crystal, symmetry, system, theory, remark, result
4H-SiC, P63mc, "interstitial H next to interstitial N, 4H polytype, charge 0, Cs symmetry, local vibrational mode: the 2nd highest of 8, a bend or wag of H across its bond to C", RPBE at r2SCAN's lattice, -, harmonic wavenumber 1469 cm-1
gaseous MnBr(CO)5⁺, -, "doublet, cation of: bromopentacarbonylmanganese", ωB97X-D3(BJ), a ground state's spin is unsure, Hirshfeld charge on the Mn atom 0.07 e; Hirshfeld charge on the Br atom -0.04 e; least positive Hirshfeld charge on one carbonyl ligand 0.19 e; most positive Hirshfeld charge on one carbonyl ligand 0.22 e; Hirshfeld spin population on the Mn atom 0.86; Hirshfeld spin population on the Br atom 0.15
zinc blende SiGe, -, "Cu interstitial, ordered alloy phase, nearly tetrahedral (~Td) spin-1/2 center, charge state 0", PBEsol on HSE06 geometries, probably depends on the cell's size, net spin on all the Cu atoms 0.11 electrons; net spin on all the Ge atoms 0.32 electrons; net spin on all the Si atoms 0.57 electrons
HfZrO4, Pc, "complex of substitutional F on the O site and substitutional Al on the Zr site, polar o-phase, (001) planes stacked Hf/Zr/Hf/Zr, q = 0, O site with 2 × d(Zr–O) of 2.04–2.16 Å and 1 × d(Hf–O) of 2.13 Å", r2SCAN meta-GGA, such values missed their lab check, initial-state O 1s binding-energy shift from the perfect crystal (one atom 5.1 Å from the defect's centre) 0.19 eV
"cyclo[C(CHCH3)CHCHCHCH](ads) → cyclo[C(CHCH2)CHCHCHCH](ads) + H(ads) on the Ni-terminated (100) surface of δ-Ni2Si, indexed with b < a < c", -, -, rev-vdW-DF2, this method missed its lab check, activation barrier from the adsorbed reactant 0.73 eV; energy of the transition state relative to the gas-phase reactant -1.97 eV
gaseous SeCl(SMe), -, name: chloro(methanethiolato)selenium, B2GP-PLYP-D3(BJ)//ωB97X-D3(BJ), not checked against measurements, vertical ionization energy 8.97 eV; adiabatic ionization energy 8.53 eV; vertical electron affinity 0.37 eV; adiabatic electron affinity 1.67 eV
gaseous PtO, -, name: platinum monoxide, ωB97M-V//ωB97X-D3(BJ), "may be wrong, to judge by measurements", adiabatic ionization energy 9.63 eV
gaseous BBrI⁺, -, "singlet, cation of: bromoiodoboron", ωB97X-D3(BJ), -, B-Br distance 1.764 Å; B-I distance 1.959 Å; Br-B-I angle 180 degrees
"Hf0.5Zr0.5O2:Sn (Pca2₁, Sn on 18.8% of cation sites)", -, "zero external stress, one special quasi-random Hf13Zr13Sn6O64 cell, domain-wall-free switching with interchange of the spacer and polar layers", r2SCAN meta-GGA, the same calculation in r2SCAN+rVV10 missed its lab check; real films switch at far lower fields, intrinsic coercive field from the path's steepest slope (forward) 11.2 MV/cm; intrinsic coercive field from the path's steepest slope (backward) 12.2 MV/cm
tetragonal Hf0.5Zr0.5O2 in P42/nmc with non-compensating O vacancies at 1.56% of the O sites, -, "relaxed lattice parameters and positions (zero stress), one Hf16Zr16O63 SQS, no configurational averaging", DFT-LDA, the same calculation in r2SCAN+rVV10 missed its lab check; functionals disagree widely, mean static permittivity (at fixed strain) 47.8; lowest principal static permittivity (at fixed strain) 19.3; middle principal static permittivity (at fixed strain) 61.0; highest principal static permittivity (at fixed strain) 63.1
"thermal ALD of IrAl on Al/Ir-terminated IrAl(110) from IrH(PF3)4, then AlH3(N(CH3)3)", -, "doses: 10 Pa for 2 s then 100 Pa for 10 s, with 5 s purges", a mean-field microkinetic model on optB88-vdW//rev-vdW-DF2 (worse than guessing on published processes), "this model missed its lab check; growth from the precursor alone may be false; the cycles deposit an excess of the co-reactant's metal, with solid C favoured; the co-reactant alone keeps depositing its own metal", net Al growth per cycle (200 °C) 4200 atoms/nm²; net Ir growth per cycle (200 °C) 0.00 atoms/nm²; net Al growth per cycle (300 °C) 460000 atoms/nm²; net Ir growth per cycle (300 °C) 0.00 atoms/nm²; net Al growth per cycle (400 °C) 1.1e+07 atoms/nm²; net Ir growth per cycle (400 °C) 0.00 atoms/nm²
rutile GeO2, -, substitutional Na on the Ge site, DD-RSH-CAM, -, emission width at 300 K (electron capture at charge -2) 0.80 eV
Al(CH3)Cl* → AlCl* + CH3* on Al/Ni-terminated NiAl(110), -, -, optB88-vdW//rev-vdW-DF2, the same calculation in rev-vdW-DF2 missed its lab check, activation barrier from the adsorbed reactant 0.78 eV
one S solute atom at a top-plane substitutional site of the Ru(10-15) stepped surface, -, -, r2SCAN+rVV10 on rescaled rev-vdW-DF2 geometries, the same calculation in rev-vdW-DF2 missed its lab check on pure metals, "substitution energy (S taken from gaseous H2S minus H2, Ru returned to solid Ru) -2.21 eV; segregation energy (from the like site 3.9 Å deep, negative if this site is favored) -4.17 eV"
"HfO2 (amorphous, 6.7 surface OH per nm²)", -, "S atom (bonded to H and C, and to Hf of the surface) of intact adsorbed HexSH, surface coverage 0.84 nm⁻²", r2SCAN ΔSCF on r2SCAN+rVV10 geometries, "its lab check passed, but had no case like this; one small patch, and a learned potential made the glass", "core-level S 2p3/2 binding energy (from the vacuum level of the adsorbate-free surface, calibrated to one measured line) 168.08 eV"
alpha-quartz SiO2, P3221, "substitutional Sb on the Si site, lowest-energy configuration for each charge state", r2SCAN meta-GGA, not checked against measurements, "lowest principal value of the elastic dipole (positive if it expands the crystal) (charge -1, Fermi level at the valence band top) 0.6 eV; middle principal value of the elastic dipole (positive if it expands the crystal) (charge -1, Fermi level at the valence band top) 2.9 eV; highest principal value of the elastic dipole (positive if it expands the crystal) (charge -1, Fermi level at the valence band top) 18.8 eV"
Hf, P63/mmc, "bound vacancy–nitrogen pair, equilibrated vacancies, P_NH3 = P_H2 = 1 bar, provided no compound phase forms", RPBE on rescaled r2SCAN geometries, "not checked against measurements; a site further from the vacancy may bind it more; beyond the dilute limit, so only a formal value", log10 of the solubility in N atoms per host atom (100 °C) 5.4; log10 of the solubility in N atoms per host atom (400 °C) 4.0; log10 of the solubility in N atoms per host atom (800 °C) 3.5
(10-14)-oriented NiCl2 surface, -, "reaction Ni(tfac)* + Cl* → Ni vacancy + NiCl(tfac)(g) (tfac = trifluoroacetylacetonate) at a top Ni atom (originally bonded to 5 Cl), surface area of 1.44 nm² per cell", rev-vdW-DF2//r2SCAN+rVV10, not checked against measurements, desorption energy of the etch product 2.33 eV
"H–N bond cleavage in adsorbed NH on Ir(111), leaving H* and N*", -, -, rev-vdW-DF2, not checked against measurements, reaction energy (each species adsorbed separately) 0.21 eV
dissociation of adsorbed CH2CHCH into adsorbed CH2CHC and H on Rh(111), -, -, rev-vdW-DF2, this method missed its lab check, activation barrier from the adsorbed reactant 0.32 eV
"interstitial Ge atom in amorphous hydrogenated silicon nitride, a-SiN:H, containing 20 at.% H", -, E_F halfway between the valence and conduction band edges, PBEsol on r2SCAN geometries, not checked against measurements; the glass is a bond-switching model; no lower charge was tried; the guest binds to a flaw of the glass in some cells, most stable charge state 0.00 e
SrZn5, P6/mmm, crystal structure from r2SCAN, HSE06 hybrid DFT, -, "product ρλ of resistivity and mean free path (constant mean free path, along a) 13.2 ×10⁻¹⁶ Ω m²; product ρλ of resistivity and mean free path (constant mean free path, along c) 11.0 ×10⁻¹⁶ Ω m²; product ρλ of resistivity and mean free path (constant mean free path, from the conductivity's mean over directions) 12.4 ×10⁻¹⁶ Ω m²"
Al3Li, Pm-3m, Al vacancy, RPBE + dilute-defect thermodynamics with r2SCAN vibrations, the same calculation in r2SCAN missed its lab check on diffusion in compounds, log10 of the equilibrium concentration per lattice site at 400 °C (stoichiometric crystal) -6.6; log10 of the equilibrium concentration per lattice site at 400 °C (0.2 at.% excess Al) -6.6; log10 of the equilibrium concentration per lattice site at 400 °C (0.2 at.% excess Li) -6.6
planar-constrained hexagonal h-AlN with 33.3% of the cations replaced by Sc, -, "epitaxially strained to the (0001) plane of the wurtzite phase at 0% biaxial strain, single Al32Sc16N48 SQS", DFT-LDA, not checked against measurements, energy relative to the wurtzite film 176.7 meV per formula unit